Computed values

Q: What does AM05 give for In2Ga3P3Te3 (Pmm2)?
A: The electronic density of states near the Fermi level (within about 0.4 eV) is 0.107 states/eV per atom.

Q: What does r2SCAN meta-GGA give for Sb₃AsNb₄O₁₆ (P1, #1)?
A: The density ρ is 5.255 g/cm³, the average nearest-neighbour interatomic distance is 1.884 Å, the lattice parameter a is 5.472 Å, the lattice constant b is 7.649 Å, the c lattice constant is 8.269 Å and the avg. NN distance at the As site (5 neighbors) is 2.269 Å.